Relaxed structures from a DFT study of Nb on Zn's site in Zn4SeS3 (P-43m)

They can include metastable forms and reference structures, such as a clean host or a free molecule. Learned potentials proposed many of the starting structures, and made any amorphous part.

A periodic cell (NbS18Se6Zn23, net moment 3 μB), relaxed in HSE06 with forces of up to 0.11 eV/Å left:
48
Lattice="-5.4591 -5.4591 5.4591 -5.4591 5.4591 5.4591 -5.4591 0 -10.9182" pbc="T T T"
Zn -9.494 -1.424 -6.88
Zn -6.935 1.336 -6.794
S -8.149 -2.752 -5.505
Se -5.431 -0.014 -5.475
S -8.218 2.711 -5.426
Zn -6.839 -1.418 -4.09
Zn -12.287 4.059 -4.088
Zn -9.534 1.378 -4.045
Nb -9.655 -3.841 -3.86
S -5.455 -2.727 -2.725
S -8.171 -0.019 -2.746
S -2.707 -0.019 -2.739
S -10.903 2.73 -2.739
S -5.439 2.701 -2.747
S -11.155 -2.524 -2.51
Zn -6.846 -4.09 -1.42
Zn -14.956 -1.417 -1.413
Zn -4.046 -1.403 -1.406
Zn -12.292 1.385 -1.433
Zn -6.842 1.384 -1.411
Zn -9.483 4.047 -1.419
Zn -9.481 -1.34 -1.333
S -8.172 -2.749 -0.012
Se -16.32 -0.001 -0.009
Se -10.911 0.034 0.032
Se -5.448 -0.013 -0.008
S -8.171 2.713 -0.01
Zn -9.496 -4.078 1.391
Zn -12.294 -1.428 1.382
Zn -6.856 -1.4 1.389
Zn -9.505 1.415 1.416
Zn -4.056 1.393 1.385
Zn -6.839 4.046 1.385
S -5.469 -2.726 2.721
S -13.615 -0.033 2.698
S -8.18 -0.006 2.726
S -2.726 -0.018 2.701
S -5.445 2.718 2.72
Zn -9.516 -1.412 4.038
Zn -6.837 -4.085 4.055
Zn -6.841 1.387 4.052
S -8.188 -2.745 5.436
Se -10.902 -0.012 5.448
Se -5.444 -0.026 5.442
S -8.17 2.726 5.443
Zn -6.939 -1.338 6.81
Zn -9.534 1.426 6.84
S -8.224 0.036 8.175

A periodic cell (NbS18Se6Zn23, charge -1, net moment 2 μB), relaxed in HSE06:
48
Lattice="-5.4591 -5.4591 5.4591 -5.4591 5.4591 5.4591 -5.4591 0 -10.9182" pbc="T T T"
Zn -6.857 -1.398 -9.5
Zn -9.528 -1.416 -6.832
Zn -6.941 1.352 -6.833
S -8.075 -2.676 -5.474
Se -5.384 0.05 -5.508
S -8.23 2.716 -5.474
Se -10.901 -5.417 -5.391
Se -10.929 0.004 -5.441
Zn -6.759 -1.333 -4.046
Zn -9.529 1.413 -4.032
Nb -9.341 -3.91 -3.78
S -8.123 0.081 -2.762
S -11.164 -2.663 -2.706
S -2.709 -0.026 -2.686
S -10.957 2.7 -2.706
S -5.438 2.714 -2.71
Zn -9.055 -1.893 -1.858
Zn -7.279 -3.686 -1.791
Zn -4.041 -1.414 -1.363
Zn -12.261 1.283 -1.363
Zn -6.845 1.427 -1.367
Zn -9.519 3.951 -1.362
Se -10.769 -0.133 -0.139
Se -5.463 -0.013 0.03
S -8.175 2.702 0.056
S -8.141 -2.68 0.224
Zn -12.178 -1.47 1.261
Zn -9.561 1.313 1.361
Zn -4.085 1.413 1.411
Zn -6.82 4.13 1.351
Zn -9.47 -4.057 1.459
Zn -6.838 -1.353 1.529
S -13.551 -0.267 2.737
S -2.772 -0.028 2.733
S -10.823 2.758 2.695
S -5.476 2.755 2.732
S -5.45 -2.746 2.797
S -8.203 0.038 2.798
Zn -6.882 -4.065 4.101
Zn -9.616 -1.318 4.102
Zn -6.867 1.437 4.081
Zn -4.097 4.08 4.077
Se -11.064 0.14 5.346
S -8.265 -2.716 5.436
S -8.192 2.725 5.511
Zn -6.993 -1.342 6.807
Zn -9.62 1.368 6.819
S -8.258 0.032 8.194

A periodic cell (NbS18Se6Zn23, charge -2, net moment 3 μB), relaxed in HSE06 with forces of up to 0.12 eV/Å left:
48
Lattice="-5.4591 -5.4591 5.4591 -5.4591 5.4591 5.4591 -5.4591 0 -10.9182" pbc="T T T"
Zn -6.932 1.372 -6.874
Zn -9.486 -1.445 -6.777
Se -5.367 0.045 -5.549
S -8.23 2.699 -5.48
Se -10.893 -5.415 -5.367
S -8.101 -2.734 -5.448
Se -10.934 -0.003 -5.44
Zn -6.782 -1.356 -4.104
Zn -9.533 1.418 -4.032
Zn -12.304 4.058 -4.047
Nb -9.426 -3.918 -3.675
S -8.106 0.086 -2.785
S -11.263 -2.574 -2.71
S -2.687 -0.046 -2.679
S -10.946 2.701 -2.702
S -5.399 2.673 -2.72
Zn -7.346 -3.648 -1.853
Zn -9.108 -1.861 -1.835
Zn -15.012 -1.36 -1.356
Zn -4.047 -1.42 -1.373
Zn -6.836 1.42 -1.381
Zn -9.45 3.982 -1.424
Zn -12.273 1.315 -1.324
Se -10.746 -0.136 -0.159
Se -5.461 -0.019 0.036
S -8.169 2.691 0.047
S -8.111 -2.68 0.259
Zn -12.148 -1.5 1.244
Zn -6.807 4.111 1.345
Zn -9.439 -4.091 1.442
Zn -9.566 1.314 1.355
Zn -4.072 1.403 1.412
Zn -6.837 -1.348 1.564
S -13.469 -0.308 2.681
S -2.777 -0.043 2.731
S -10.829 2.764 2.678
S -5.461 2.754 2.734
S -5.45 -2.728 2.825
S -8.205 0.054 2.811
Zn -6.859 -4.08 4.127
Zn -9.627 -1.327 4.092
Zn -6.853 1.442 4.093
S -8.276 -2.717 5.426
Se -11.061 0.135 5.351
S -8.202 2.724 5.512
Zn -7.054 -1.302 6.807
Zn -9.645 1.384 6.833
S -8.29 0.078 8.212

A periodic cell (NbS18Se6Zn23, charge -3, net moment 4 μB), relaxed in HSE06:
48
Lattice="-5.4591 -5.4591 5.4591 -5.4591 5.4591 5.4591 -5.4591 0 -10.9182" pbc="T T T"
Zn -6.801 -1.342 -9.508
Zn -6.859 1.305 -6.768
S -8.077 -2.696 -5.74
S -8.212 2.738 -5.48
Se -10.856 -5.38 -5.399
Se -10.895 -0.013 -5.44
Se -5.553 -0.121 -5.333
Zn -4.085 1.311 -4.075
Zn -9.505 1.465 -4.053
Nb -9.276 -3.79 -3.823
Zn -7.27 -1.81 -3.713
S -11.208 -2.693 -2.653
S -2.68 0 -2.699
S -8.154 0.19 -2.705
S -10.918 2.734 -2.743
Zn -7.304 -3.706 -1.835
Zn -9.197 -1.797 -1.813
Zn -3.991 -1.393 -1.373
Zn -14.984 -1.34 -1.367
Zn -12.228 1.296 -1.42
Zn -6.832 1.508 -1.38
Zn -9.57 4.047 -1.315
Se -10.787 -0.121 -0.105
Se -5.454 0.011 0.001
S -8.164 2.723 0.085
S -8.185 -2.732 0.172
Zn -12.24 -1.416 1.33
Zn -6.861 -1.375 1.443
Zn -9.542 1.329 1.366
Zn -4.055 1.438 1.385
Zn -6.802 4.12 1.366
S -10.841 -2.738 2.729
S -5.463 -2.719 2.726
S -2.75 0.031 2.687
S -5.448 2.755 2.736
S -13.584 -0.284 2.787
S -8.159 0.025 2.777
S -10.739 2.723 2.76
Zn -4.049 -1.393 4.014
Zn -6.818 -4.061 4.097
Zn -9.577 -1.324 4.084
Zn -6.826 1.42 4.094
S -8.221 -2.705 5.413
Se -11.023 0.111 5.358
S -8.149 2.741 5.508
Zn -6.93 -1.384 6.847
Zn -9.587 1.382 6.806
S -8.246 0.035 8.152

A periodic cell (NbS18Se6Zn23, charge -1, net moment 4 μB), relaxed in HSE06 with forces of up to 0.11 eV/Å left:
48
Lattice="-5.4591 -5.4591 5.4591 -5.4591 5.4591 5.4591 -5.4591 0 -10.9182" pbc="T T T"
Zn -6.824 -1.37 -9.542
Zn -9.507 -1.451 -6.824
Zn -6.96 1.34 -6.837
S -8.117 -2.748 -5.491
Se -5.411 0.001 -5.518
S -8.241 2.707 -5.456
Se -10.851 -5.356 -5.344
Zn -6.838 -1.409 -4.095
Zn -9.539 1.394 -4.045
Nb -9.429 -3.791 -3.635
S -8.136 0.033 -2.771
S -5.402 2.678 -2.752
S -2.691 -0.029 -2.716
S -10.929 2.717 -2.734
S -11.278 -2.545 -2.617
Zn -9.394 -1.566 -1.577
Zn -6.979 -3.98 -1.546
Zn -4.04 -1.412 -1.4
Zn -12.281 1.351 -1.391
Zn -6.836 1.403 -1.41
Zn -9.472 4.008 -1.431
Zn -15.017 -1.335 -1.34
Se -10.81 -0.067 -0.083
Se -5.456 -0.016 0.002
S -8.161 2.704 0.012
S -8.152 -2.73 0.063
Zn -12.207 -1.487 1.292
Zn -9.466 -4.105 1.395
Zn -6.854 -1.387 1.441
Zn -9.528 1.366 1.372
Zn -4.075 1.401 1.41
Zn -6.82 4.074 1.368
S -13.495 -0.201 2.704
S -8.188 0.014 2.746
S -2.774 -0.043 2.717
S -10.873 2.745 2.698
S -5.449 2.754 2.743
S -5.481 -2.73 2.763
Zn -9.564 -1.376 4.046
Zn -6.837 -4.094 4.115
Zn -6.843 1.409 4.063
S -8.25 -2.737 5.427
Se -10.962 0.059 5.4
Se -5.471 -0.02 5.462
S -8.173 2.734 5.469
Zn -7.034 -1.312 6.796
Zn -9.58 1.433 6.838
S -8.276 0.07 8.193

A periodic cell (NbS18Se6Zn23, charge +3), relaxed in DD-RSH-CAM with forces of up to 0.50 eV/Å left:
48
Lattice="-5.4591 -5.4591 5.4591 -5.4591 5.4591 5.4591 -5.4591 0 -10.9182" pbc="T T T"
Zn -6.961 1.3 -6.776
Se -10.907 0.016 -5.451
Se -5.453 0.009 -5.456
S -8.199 2.74 -5.463
Se -10.883 -5.422 -5.427
S -8.215 -2.757 -5.426
Nb -9.51 -4.064 -4.063
Zn -9.515 1.399 -4.055
Zn -6.763 -1.314 -3.935
S -10.87 -2.765 -2.761
S -8.185 0.028 -2.726
S -2.72 -0.008 -2.713
S -10.922 2.743 -2.743
S -5.456 2.723 -2.717
Zn -12.233 1.298 -1.503
Zn -4.049 -1.384 -1.38
Zn -6.838 1.408 -1.377
Zn -6.751 -3.945 -1.305
Zn -9.39 -1.318 -1.304
Zn -9.592 3.957 -1.298
S -8.192 -2.747 0.029
Se -10.902 0.013 0.005
Se -5.471 -0.018 -0.003
S -8.166 2.735 0.004
Zn -12.208 -1.499 1.319
Zn -9.51 -4.068 1.441
Zn -6.858 -1.388 1.407
Zn -9.461 1.397 1.415
Zn -4.124 1.404 1.386
Zn -6.86 4.077 1.407
Zn -1.492 -1.467 1.464
S -5.453 -2.762 2.707
S -13.678 0.032 2.697
S -8.172 -0.008 2.738
S -2.75 0.005 2.714
S -10.879 2.726 2.723
S -5.475 2.743 2.741
Zn -6.948 -3.966 3.978
Zn -9.513 -1.388 4.038
Zn -4.182 -1.328 3.959
Zn -6.863 1.399 4.051
Se -10.926 -0.026 5.44
S -8.173 2.733 5.449
S -8.217 -2.75 5.464
Zn -6.958 -1.322 6.734
Zn -9.533 1.398 6.796
S -8.206 0.004 8.167
Zn -9.455 -1.47 9.428

A periodic cell (NbS18Se6Zn23, charge +2, net moment 1 μB), relaxed in DD-RSH-CAM:
48
Lattice="-5.4591 -5.4591 5.4591 -5.4591 5.4591 5.4591 -5.4591 0 -10.9182" pbc="T T T"
Zn -6.918 1.343 -6.816
Se -5.443 0.018 -5.466
S -8.193 2.732 -5.47
S -8.195 -2.691 -5.448
Se -10.895 5.444 -5.429
Zn -9.518 1.397 -4.06
Nb -9.475 -4.05 -4.027
Zn -6.796 -1.328 -3.994
S -10.901 -2.696 -2.748
S -8.185 0.023 -2.726
S -2.713 -0.011 -2.708
S -10.926 2.734 -2.736
S -5.446 2.714 -2.722
Zn -12.274 1.341 -1.466
Zn -4.06 -1.391 -1.386
Zn -6.842 1.403 -1.382
Zn -6.788 -3.988 -1.339
Zn -9.448 -1.337 -1.34
Zn -9.568 3.979 -1.324
S -8.194 -2.739 0.008
Se -10.919 0.015 0.004
Se -5.466 -0.011 0.003
S -8.175 2.723 0.01
Zn -12.233 -1.484 1.342
Zn -9.497 -4.07 1.429
Zn -6.861 -1.393 1.402
Zn -1.466 -1.445 1.438
Zn -9.49 1.395 1.413
Zn -4.098 1.404 1.389
Zn -6.859 4.066 1.404
S -5.459 -2.75 2.716
S -13.645 -0.05 2.72
S -8.181 -0.006 2.731
S -2.74 0.009 2.717
S -10.904 2.731 2.72
S -5.469 2.736 2.734
Zn -6.905 -4.003 4.019
Zn -9.511 -1.396 4.043
Zn -4.137 -1.348 3.99
Zn -6.866 1.401 4.05
Se -10.925 -0.023 5.442
S -8.186 2.729 5.45
S -8.203 -2.742 5.462
Se -5.457 0.015 5.458
Zn -6.924 -1.345 6.782
Zn -9.536 1.4 6.816
S -8.208 0.009 8.174
Zn -9.483 -1.442 9.458

A periodic cell (NbS18Se6Zn23, charge +1, net moment 2 μB), relaxed in DD-RSH-CAM with forces of up to 0.18 eV/Å left:
48
Lattice="-5.4591 -5.4591 5.4591 -5.4591 5.4591 5.4591 -5.4591 0 -10.9182" pbc="T T T"
Zn -6.905 1.373 -6.826
S -8.139 -2.672 -5.512
Se -5.443 0.011 -5.473
S -8.198 2.732 -5.454
Zn -9.517 1.389 -4.062
Nb -9.485 -4.033 -4.037
Zn -6.81 -1.354 -4.03
S -10.963 -2.678 -2.686
S -8.186 0.004 -2.73
S -2.727 -0.01 -2.731
S -10.909 2.734 -2.744
S -5.444 2.712 -2.724
Zn -6.808 -4.036 -1.354
Zn -9.487 -1.356 -1.355
Zn -4.06 -1.394 -1.394
Zn -12.279 1.375 -1.448
Zn -6.849 1.396 -1.393
Zn -9.533 4.005 -1.356
S -8.186 -2.732 0.001
Se -10.924 0.013 0.012
Se -5.46 -0.006 -0.002
S -8.178 2.715 0.01
Zn -9.504 -4.064 1.404
Zn -12.268 -1.455 1.379
Zn -6.861 -1.39 1.397
Zn -9.508 1.399 1.414
Zn -4.077 1.404 1.385
Zn -6.857 4.057 1.403
S -5.465 -2.732 2.72
S -8.187 -0.003 2.731
S -2.73 0.009 2.712
S -10.913 2.731 2.73
S -5.464 2.722 2.73
S -13.595 -0.052 2.776
Zn -6.895 -4.03 4.024
Zn -4.099 -1.358 4.008
Zn -4.046 4.026 4.026
Zn -9.515 -1.396 4.052
Zn -6.864 1.396 4.057
Se -5.491 5.432 5.426
S -8.196 -2.732 5.456
Se -10.91 -0.017 5.467
Se -5.46 0.002 5.459
S -8.192 2.724 5.453
Zn -6.908 -1.361 6.823
Zn -9.528 1.405 6.848
Zn -6.893 4.028 6.872
S -8.203 0.008 8.19

A periodic cell (NbS18Se6Zn23, net moment 3 μB), relaxed in DD-RSH-CAM with forces of up to 0.16 eV/Å left:
48
Lattice="-5.4591 -5.4591 5.4591 -5.4591 5.4591 5.4591 -5.4591 0 -10.9182" pbc="T T T"
Zn -9.491 -1.428 -6.878
Zn -6.936 1.335 -6.794
S -8.157 -2.764 -5.496
Se -10.899 -0.029 -5.476
Se -5.428 -0.014 -5.478
S -8.22 2.709 -5.425
Zn -6.839 -1.421 -4.095
Zn -12.281 4.062 -4.091
Zn -9.536 1.376 -4.043
Nb -9.66 -3.842 -3.86
S -5.457 -2.726 -2.724
S -8.171 -0.023 -2.749
S -2.706 -0.018 -2.738
S -10.906 2.731 -2.736
S -5.442 2.703 -2.748
S -11.152 -2.525 -2.512
Zn -14.954 -1.414 -1.41
Zn -4.045 -1.402 -1.405
Zn -12.294 1.382 -1.429
Zn -6.844 1.383 -1.412
Zn -9.48 4.05 -1.423
Zn -9.483 -1.337 -1.33
S -8.171 -2.752 -0.016
Se -16.307 0.007 -0.001
Se -10.911 0.038 0.036
Se -5.449 -0.013 -0.008
S -8.171 2.713 -0.011
Zn -9.496 -4.078 1.391
Zn -12.296 -1.425 1.379
Zn -6.858 -1.4 1.387
Zn -9.504 1.418 1.419
Zn -4.057 1.393 1.386
Zn -6.839 4.046 1.385
S -5.471 -2.725 2.723
S -13.623 -0.025 2.685
S -8.179 -0.006 2.726
S -2.725 -0.02 2.699
S -5.444 2.72 2.723
Zn -9.516 -1.413 4.038
Zn -12.307 1.364 4.036
Zn -6.832 -4.089 4.059
Zn -6.839 1.386 4.053
S -8.186 -2.748 5.435
Se -10.901 -0.013 5.448
S -8.168 2.727 5.444
Zn -6.941 -1.337 6.808
Zn -9.537 1.429 6.839
S -8.226 0.037 8.174

A periodic cell (NbS18Se6Zn23, charge -1, net moment 2 μB), relaxed in DD-RSH-CAM with forces of up to 0.11 eV/Å left:
48
Lattice="-5.4591 -5.4591 5.4591 -5.4591 5.4591 5.4591 -5.4591 0 -10.9182" pbc="T T T"
Zn -6.856 -1.395 -9.496
Zn -9.523 -1.423 -6.826
Zn -6.938 1.351 -6.832
S -8.073 -2.69 -5.469
Se -5.388 0.043 -5.504
S -8.232 2.718 -5.478
Se -10.9 -5.411 -5.388
Se -10.925 0.005 -5.443
Zn -6.767 -1.343 -4.032
Zn -9.533 1.42 -4.031
Nb -9.34 -3.911 -3.778
S -8.127 0.09 -2.759
S -11.16 -2.666 -2.713
S -2.706 -0.028 -2.682
S -10.963 2.701 -2.7
S -5.437 2.714 -2.71
Zn -7.266 -3.697 -1.772
Zn -9.074 -1.871 -1.832
Zn -4.039 -1.419 -1.362
Zn -12.261 1.274 -1.361
Zn -6.845 1.43 -1.363
Zn -9.516 3.951 -1.363
Se -10.747 -0.154 -0.165
Se -5.461 -0.013 0.028
S -8.174 2.703 0.062
S -8.14 -2.678 0.229
Zn -12.169 -1.472 1.25
Zn -6.82 4.138 1.345
Zn -9.56 1.3 1.352
Zn -4.086 1.414 1.412
Zn -9.472 -4.064 1.459
Zn -6.833 -1.349 1.533
S -13.548 -0.266 2.725
S -2.775 -0.028 2.734
S -10.814 2.746 2.694
S -5.477 2.763 2.727
S -5.448 -2.749 2.798
S -8.202 0.04 2.801
Zn -6.885 -4.06 4.103
Zn -9.624 -1.31 4.099
Zn -6.863 1.441 4.081
Zn -4.098 4.084 4.076
Se -11.084 0.157 5.327
S -8.273 -2.711 5.433
S -8.189 2.725 5.515
Zn -6.993 -1.339 6.803
Zn -9.628 1.369 6.81
S -8.264 0.035 8.188

A periodic cell (NbS18Se6Zn23, charge -2, net moment 3 μB), relaxed in DD-RSH-CAM:
48
Lattice="-5.4591 -5.4591 5.4591 -5.4591 5.4591 5.4591 -5.4591 0 -10.9182" pbc="T T T"
Zn -6.849 -1.397 -9.5
Zn -6.929 1.368 -6.868
Zn -9.479 -1.454 -6.767
S -8.093 -2.759 -5.452
Se -5.367 0.032 -5.545
S -8.237 2.701 -5.49
Se -10.899 -5.412 -5.365
Se -10.928 0.006 -5.443
Zn -6.792 -1.376 -4.091
Zn -9.531 1.422 -4.027
Nb -9.419 -3.909 -3.662
S -8.106 0.084 -2.784
S -11.273 -2.566 -2.715
S -2.689 -0.05 -2.674
S -10.949 2.706 -2.702
S -5.392 2.668 -2.719
Zn -7.33 -3.667 -1.819
Zn -9.135 -1.843 -1.798
Zn -15.014 -1.352 -1.359
Zn -4.048 -1.426 -1.369
Zn -6.84 1.426 -1.383
Zn -9.439 3.98 -1.43
Zn -12.264 1.298 -1.334
Se -10.726 -0.162 -0.176
Se -5.465 -0.018 0.031
S -8.161 2.698 0.053
S -8.108 -2.674 0.271
Zn -12.136 -1.521 1.231
Zn -9.562 1.307 1.345
Zn -6.807 4.124 1.342
Zn -9.438 -4.101 1.439
Zn -4.071 1.402 1.414
Zn -6.827 -1.34 1.572
S -13.452 -0.312 2.666
S -2.782 -0.043 2.738
S -10.822 2.751 2.679
S -5.46 2.763 2.726
S -5.449 -2.73 2.834
S -8.205 0.061 2.812
Zn -6.868 -4.074 4.129
Zn -9.635 -1.315 4.086
Zn -6.849 1.452 4.088
Se -11.083 0.155 5.327
S -8.288 -2.709 5.421
S -8.198 2.722 5.516
Zn -7.06 -1.289 6.795
Zn -9.66 1.392 6.822
S -8.3 0.086 8.201

A periodic cell (NbS18Se6Zn23, charge -3, net moment 4 μB), relaxed in DD-RSH-CAM with forces of up to 0.12 eV/Å left:
48
Lattice="-5.4591 -5.4591 5.4591 -5.4591 5.4591 5.4591 -5.4591 0 -10.9182" pbc="T T T"
Zn -6.799 -1.338 -9.502
Zn -6.856 1.291 -6.762
S -8.072 -2.711 -5.735
S -8.21 2.736 -5.488
Se -10.856 -5.379 -5.397
Se -10.893 -0.01 -5.44
Se -5.568 -0.143 -5.312
Zn -4.09 1.299 -4.072
Zn -9.506 1.469 -4.054
Nb -9.277 -3.793 -3.824
Zn -7.251 -1.795 -3.723
S -11.204 -2.705 -2.652
S -2.676 0.002 -2.693
S -8.154 0.194 -2.704
S -10.922 2.733 -2.738
Zn -7.289 -3.722 -1.819
Zn -9.206 -1.783 -1.798
Zn -3.991 -1.392 -1.37
Zn -14.982 -1.335 -1.367
Zn -12.225 1.279 -1.423
Zn -6.832 1.516 -1.381
Zn -9.574 4.045 -1.31
Se -10.771 -0.141 -0.121
Se -5.456 0.015 -0.001
S -8.165 2.727 0.089
S -8.19 -2.739 0.177
Zn -12.238 -1.418 1.323
Zn -6.863 -1.372 1.441
Zn -9.542 1.32 1.359
Zn -4.056 1.443 1.384
Zn -6.803 4.131 1.362
S -10.839 -2.734 2.725
S -5.464 -2.717 2.726
S -2.756 0.03 2.69
S -5.449 2.766 2.732
S -13.59 -0.287 2.781
S -8.155 0.031 2.779
S -10.733 2.716 2.758
Zn -4.047 -1.399 4.024
Zn -6.816 -4.055 4.101
Zn -9.584 -1.312 4.079
Zn -6.824 1.429 4.095
Se -11.042 0.132 5.339
S -8.228 -2.697 5.408
S -8.146 2.746 5.512
Zn -6.922 -1.389 6.845
Zn -9.594 1.387 6.797
S -8.25 0.033 8.14

A periodic cell (NbS18Se6Zn23, charge -1, net moment 4 μB), relaxed in DD-RSH-CAM:
48
Lattice="-5.4591 -5.4591 5.4591 -5.4591 5.4591 5.4591 -5.4591 0 -10.9182" pbc="T T T"
Zn -6.827 -1.372 -9.538
Zn -9.505 -1.461 -6.82
Zn -6.964 1.338 -6.832
S -8.111 -2.758 -5.491
Se -5.41 -0.002 -5.519
S -8.245 2.711 -5.456
Se -10.856 -5.359 -5.345
Zn -6.838 -1.413 -4.092
Zn -9.542 1.394 -4.042
Nb -9.434 -3.794 -3.639
S -8.136 0.033 -2.772
S -2.69 -0.028 -2.713
S -10.929 2.721 -2.732
S -5.402 2.672 -2.749
S -11.283 -2.54 -2.613
Zn -9.388 -1.569 -1.574
Zn -6.98 -3.981 -1.544
Zn -4.042 -1.409 -1.398
Zn -12.277 1.344 -1.396
Zn -6.839 1.404 -1.408
Zn -9.466 4.009 -1.433
Zn -15.015 -1.335 -1.342
Se -10.803 -0.07 -0.089
Se -5.457 -0.013 0.005
S -8.158 2.709 0.016
S -8.15 -2.733 0.069
Zn -12.197 -1.493 1.284
Zn -9.467 -4.11 1.396
Zn -6.856 -1.381 1.443
Zn -9.527 1.367 1.371
Zn -4.073 1.402 1.414
Zn -6.819 4.081 1.367
S -13.489 -0.202 2.693
S -2.777 -0.047 2.72
S -10.87 2.742 2.7
S -5.449 2.759 2.741
S -5.486 -2.729 2.762
S -8.186 0.023 2.75
Zn -9.567 -1.371 4.04
Zn -6.841 -4.091 4.116
Zn -6.839 1.414 4.065
S -8.258 -2.736 5.421
Se -10.963 0.068 5.396
Se -5.468 -0.024 5.462
S -8.174 2.736 5.468
Zn -7.039 -1.312 6.792
Zn -9.582 1.439 6.836
S -8.28 0.071 8.192
